{"compound": "BaPbI", "space_group": "R3̄m, no. 166", "system": "+3% [112̄0] uniaxial strain, lateral dimensions fixed", "method": "rVV10", "lowest zone-center optical phonon frequency (negative if imaginary) [cm⁻¹]": 35.10}
{"compound": "MoW2", "space_group": "Cmme", "method": "PET-OMat-S (machine-learned potential)", "formation energy from the elements [eV per atom]": 0.00}
{"compound": "TiAgAu", "space_group": "I4mm, no. 107", "method": "MACE-MPA-0 (machine-learned potential)", "remark": "without LO-TO splitting", "highest optical phonon frequency at Γ [cm⁻¹]": 213}
{"compound": "Ir₆Cu₃Mg₂Zn", "space_group": "Cmm2, no. 35", "method": "r²SCAN", "avg. distance from Mg to its 12 NNs [angstrom]": 2.748}
{"compound": "LiAuF₄", "space_group": "I4/mcm, no. 140", "method": "r²SCAN", "directionally averaged hole effective mass (harmonic mean) [m_e]": 1.972}
{"compound": "Ir₂RhPt", "space_group": "Pmm2, no. 25", "method": "r²SCAN", "electron-phonon coupling strength λ": 0.385, "mean free path of electrons at 300 K [nm]": 7.422}
{"compound": "HfS", "space_group": "P63/mmc", "method": "PBEsol", "density of states within about 0.2 eV of the Fermi energy [states/eV per atom]": 0.291, "average Fermi velocity [10⁵ m/s]": 5.033}
{"compound": "PbCdSnS₃", "space_group": "P3m1, no. 156", "method": "LDA", "average volume per atom [Å³/atom]": 22.2}
{"compound": "InGa₅Te₃Se₃", "space_group": "Cm, no. 8", "system": "under uniaxial strain of +1% in the [010] direction", "method": "rVV10", "lowest zone-center optical phonon frequency (negative if imaginary) [cm⁻¹]": 40.54}
{"compound": "CoInSb", "space_group": "F4̄3m, no. 216", "method": "PBEsol", "density of states within about 0.2 eV of the Fermi energy [states/eV per atom]": 0.639, "average Fermi velocity [10⁵ m/s]": 4.928, "Hill-averaged shear modulus GH [GPa]": 39.84, "E_Hill [GPa]": 106.2, "elastic constant C11 [GPa]": 177.0, "elastic constant C12 [GPa]": 70.74}
{"compound": "BiSc₃In₂N₆", "space_group": "P3m1, no. 156", "method": "HSEsol", "theoretical bandgap energy [eV]": 1.25}
{"compound": "Zn2Pb2AsP2Sb", "space_group": "C2", "method": "r²SCAN", "remark": "without LO-TO splitting", "highest optical phonon frequency at Γ [cm⁻¹]": 305}